LaYO3 [P3m1] | DFT (PBE) | static relative permittivity 24; vs measured: LaYO3 (Pnma): static permittivity = 29 (film, La2O3 and Y2O3 combined 1:1)
InScN2 [P3m1] | DFT-LDA (remark: doubtful) | static relative permittivity 14
MgZnO2 [Pmn2_1], +1% (001) biaxial strain, out-of-plane dimension fixed | DFT (PBEsol) | static relative permittivity 8
Sn3SiC4 [P-43m], biaxial ε_∥ = -0.8%, (001) plane | DFT-LDA | static relative permittivity 13
wurtzite CdS, pressurized to 4 GPa | DFT (PBEsol) (remark: doubtful) | static relative permittivity 9; vs measured: CdS (hexagonal, P63mc) at ambient pressure: static permittivity = 9.1 (298 K)
BN [F-43m] | r2SCAN+D3(BJ) | static relative permittivity 7; vs measured: static permittivity = 7.1 (zincblende)
beta-Si3N4 | DFT (PBEsol) | static relative permittivity 8; vs measured: static permittivity = 7.9 (β, ceramic, 298 K)
CdZnS2 [P-4m2] | DFT (PBE) | static relative permittivity 10